Calculated properties

| Formula | Symmetry | Case | Functional | Remark | Result |
|---|---|---|---|---|---|
| LaMg2NbN4 | Pmn21, No. 31 | Ti replacing Nb (Ti(Nb)), under the most favorable growth conditions for the defect | r2SCAN with HSE06 band edges | - | formation energy with Fermi level at valence band top (charge 0) 1.83 eV; formation energy with Fermi level at valence band top (charge -1) 2.70 eV |
| Ba2Rh | P63mc, No. 186 | - | r2SCAN+rVV10 | - | states at the Fermi level per eV per atom of its element (Ba 5d) 0.45; states at the Fermi level per eV per atom of its element (Rh 4d) 0.091 |
| Mn4ZnGa3 | Pmmm, No. 47 | - | DFT-r2SCAN | - | energy above hull 16 meV/atom |
| Cmc21 Bi2SiO5(100) on P-4m2 AlGaAs2(112) [zincblende (110)] | - | - | r2SCAN+rVV10 with HSE06 band edges | this method missed its lab check | conduction offset (film less substrate) -0.62 eV |
| junction between InxAl1−xP (x = 0.5) and AlAs grown on GaAs(110) | - | - | HSE06 + spin-orbit coupling | - | electron barrier from the first layer into the second -0.072 eV |
| spinel CuRh2S4 | - | - | DFT-r2SCAN | - | lowest plasmon 21.17 eV |
| Ca8Mg2Au | C2/m, No. 12 | - | DFT-r2SCAN | - | quadrupole coupling size (Au) 318 MHz; highest NQR line (Au) 166 MHz |
| Ca9CdO10 | C2/m | Co on Cd's site | r2SCAN with HSE06 band edges | further charges may be stable | transition level above valence band (+2/+1) 0.96 eV |
| La2ScNi9 | R-3m, No. 166 | - | r2SCAN + spin-orbit coupling | - | orbital moments (spins along c, Sc) -0.005 μB |
| Ba(PF6)F | P-1, No. 2 | interstitial Ba (Ba(i)), under the most favorable growth conditions for the defect | r2SCAN with HSE06 band edges | further charges may be stable | formation energy with Fermi level in mid gap 3.72 eV |
| Na8Ga2O7 | P21/c, No. 14 | interstitial O (O(i)) | r2SCAN with HSE06 band edges | - | transition level above valence band (+1/0) 0.68 eV |
| Ba4RhPt | P21/c | - | DFT-r2SCAN | - | volume 42.2 Å³ per atom |
| PrTiGe | P4/nmm, No. 129 | - | DFT-r2SCAN | - | quadrupole coupling size (Ge) 15.5 MHz; highest NQR line (Ge) 2.58 MHz |
| 1L-BiTeCl/1L-SnS2 | - | - | r2SCAN+rVV10 | - | interface dipole -0.017 eV |
| CaLa4Bi5 | Immm, No. 71 | - | r2SCAN+rVV10 | - | states at Fermi level with spin-orbit coupling 0.34 per eV per atom |
| Mn3As | I4/mmm, No. 139 | - | DFT-r2SCAN | - | electrons per atom (filled shells, Mn 3d) 5.7; band centre from the Fermi level (filled shells, Mn 3d) -2.97 eV; electrons per atom (filled shells, As 4s) 1.7; band centre from the Fermi level (filled shells, As 4s) -12.39 eV; electrons per atom (filled shells, As 4p) 4.1; band centre from the Fermi level (filled shells, As 4p) -4.94 eV |
| TaFeCoZn | F-43m, No. 216 | - | r2SCAN + spin-orbit coupling | - | orbital moments (spins along a, Fe) 0.036 μB |
| WCr4Ir | F-43m, No. 216 | - | DFT-r2SCAN | - | Neel temperature 39 K; mean field temperature 75 K; Curie Weiss temperature -99 K |
| NaRe2O2F6 | C2/m, No. 12 | - | DFT-r2SCAN | - | daylight through a 10 nm film 81 % |
| Nb2Co2GaBi | I-42d | electrons | HSE06 + spin-orbit coupling | - | highest power factor over relaxation time (300 K) 12 ×10¹⁰ W/(m K² s); highest power factor over relaxation time (600 K) 30 ×10¹⁰ W/(m K² s); highest power factor over relaxation time (900 K) 54 ×10¹⁰ W/(m K² s) |
| amorphous Ti0.8Hf0.2O1.22N0.52 on GaN | - | - | r2SCAN with hybrid band edges | a learned potential made the glass; this method failed a lab check: barrier for electrons | electron barrier 0.047 eV |
| Sr2CoSbN | P4/mmm, No. 123 | - | r2SCAN + spin-orbit coupling | - | magnetic anisotropy constant -0.62 MJ/m³; magnetic anisotropy energy -0.45 meV per magnetic atom |
| KScO2 | R-3m, No. 166 | Mg replacing Sc (Mg(Sc)), under the most favorable growth conditions for the defect | r2SCAN with HSE06 band edges | further charges may be stable | formation energy with Fermi level in mid gap -0.39 eV |
| CuAlGeS4 | I-4 | - | DFT-r2SCAN | - | rms displacement along one axis at 0 K (Cu) 0.052 Å; rms displacement along one axis at 0 K (Al) 0.052 Å; rms displacement along one axis at 0 K (Ge) 0.041 Å; rms displacement along one axis at 0 K (S) 0.051 Å |